formula  space group  system  theory  remark  result
Ru3W  No. 221  lattice fixed to that of NbRu3  PBEsol  -  mean nearest-neighbour distance 2.722 Å; average distance from the W site to its 12 nearest neighbors 2.722 Å
LiMg14SbO16  P4/mmm  +1.5% biaxial strain in the (110) plane, other dimensions held  PBEsol  -  mean nearest-neighbour distance 2.077 Å; minimum first-shell coordination distance d_min of Sb 2.173 Å; longest Sb bond length in the first coordination shell 2.251 Å
MgNi3O4  R-3m  +2.4% biaxial strain in the (11-20) plane, other dimensions held  PBEsol  -  mean nearest-neighbour distance 2.092 Å; minimum first-shell coordination distance d_min of Mg 2.092 Å; longest Mg bond length in the first coordination shell 2.117 Å
CdI2-type Br2Fe  -  uniaxial strain ∥ [11-20]: +2%, transverse dimensions constant  rev-vdW-DF2  -  mean nearest-neighbour distance 2.598 Å; minimum first-shell coordination distance d_min of Fe 2.598 Å; longest Fe bond length in the first coordination shell 2.619 Å
S2Zr  -  isolated sheet  PBEsol  -  mean nearest-neighbour distance 2.550 Å; out-of-plane distance between the outermost atoms 2.900 Å; lattice constant a 3.633 Å; average distance from the Zr site to its 6 nearest neighbors 2.550 Å
CdHgZr2S6  R32  +1.6% biaxial strain in the (0001) plane, other dimensions held  PBEsol  -  mean nearest-neighbour distance 2.516 Å; minimum first-shell coordination distance d_min of Cd 2.504 Å; longest Cd bond length in the first coordination shell 2.504 Å
Co2MoP4V  No. 187  uniaxial strain ∥ [0001]: +3%, transverse dimensions constant  LDA  -  mean nearest-neighbour distance 2.288 Å; minimum first-shell coordination distance d_min of Mo 2.467 Å; longest Mo bond length in the first coordination shell 2.816 Å
WMoS4  P-6m2  +1.8% shear strain between [1-100] and [0001]  PBE+D3(BJ)  -  mean nearest-neighbour distance 2.402 Å; minimum first-shell coordination distance d_min of W 2.406 Å; longest W bond length in the first coordination shell 2.408 Å
NaCl-type InTe  -  under biaxial strain of +1% in the (001) plane, other dimensions fixed  LDA  -  mean nearest-neighbour distance 3.039 Å; minimum first-shell coordination distance d_min of Te 3.039 Å; longest Te bond length in the first coordination shell 3.069 Å
FeMnNi2  No. 47  strained +1.12% in shear between [001] and [010]  PBEsol  -  mean nearest-neighbour distance 2.457 Å; minimum first-shell coordination distance d_min of Fe 2.470 Å; longest Fe bond length in the first coordination shell 2.489 Å
Cu2F2O  No. 12  lattice fixed to that of Sn2OF2  rev-vdW-DF2  -  mean nearest-neighbour distance 1.859 Å; d_avg (Cu site to first-shell neighbours) 1.919 Å
HfMo2N3  P-6m2  +2.4% biaxial strain in the (0001) plane, other dimensions held  r2SCAN  -  mean nearest-neighbour distance 2.232 Å; minimum first-shell coordination distance d_min of N 2.220 Å; longest N bond length in the first coordination shell 2.281 Å
GeHf2O6  No. 5  -  PBEsol  doubtful  mean nearest-neighbour distance 1.825 Å
defect chalcopyrite CdGa2Te4  I-4  +1.5% uniaxial strain along [001], other dimensions held  PBE  -  mean nearest-neighbour distance 2.708 Å; minimum first-shell coordination distance d_min of Cd 2.874 Å; longest Cd bond length in the first coordination shell 2.874 Å
Co6Ge5SiTi  No. 183  uniaxial strain ∥ [0001]: +1.5%, transverse dimensions constant  PBEsol  -  mean nearest-neighbour distance 2.431 Å; minimum first-shell coordination distance d_min of Co 2.393 Å; longest Co bond length in the first coordination shell 2.560 Å
GaIn2LuO6  No. 146  -  PBE  -  mean nearest-neighbour distance 2.081 Å; lattice constant a 5.471 Å
IrRu3  No. 44  under biaxial strain of +1.6% in the (100) plane, other dimensions fixed  PBEsol  -  mean nearest-neighbour distance 2.673 Å; minimum first-shell coordination distance d_min of Ru 2.671 Å; longest Ru bond length in the first coordination shell 2.734 Å
HgLaNiSi  No. 65  under biaxial strain of +2% in the (001) plane, other dimensions fixed  PBE  -  mean nearest-neighbour distance 2.629 Å; minimum first-shell coordination distance d_min of Si 2.259 Å; longest Si bond length in the first coordination shell 2.542 Å
SnBi4Te7  P-3m1  +1.5% biaxial strain in the (0001) plane, other dimensions held  rev-vdW-DF2  -  mean nearest-neighbour distance 3.146 Å; minimum first-shell coordination distance d_min of Bi 3.105 Å; longest Bi bond length in the first coordination shell 3.306 Å
beta-SeSn  -  under biaxial strain of +1.6% in the (010) plane, other dimensions fixed  rev-vdW-DF2  -  mean nearest-neighbour distance 2.731 Å; minimum first-shell coordination distance d_min of Sn 2.731 Å; longest Sn bond length in the first coordination shell 3.070 Å
In3Se2S  -  sheet, +1% biaxial strain in its plane  r2SCAN  -  mean nearest-neighbour distance 2.610 Å; out-of-plane distance between the outermost atoms 5.356 Å; minimum first-shell coordination distance d_min of In 2.548 Å; longest In bond length in the first coordination shell 2.802 Å
O10Ta3V  No. 6  lattice fixed to that of Ta3NbO10  PBE  -  mean nearest-neighbour distance 1.907 Å; average distance from the V site to its 5 nearest neighbors 1.907 Å
KFe2Sb2  I4/mmm  on the lattice of KFe2As2  PBEsol  -  mean nearest-neighbour distance 2.615 Å; average distance from the Sb site to its 4 nearest neighbors 2.474 Å
γ-AsLi3O4  -  under biaxial strain of +1.5% in the (001) plane, other dimensions fixed  PBE  -  mean nearest-neighbour distance 1.825 Å; minimum first-shell coordination distance d_min of As 1.724 Å; longest As bond length in the first coordination shell 1.733 Å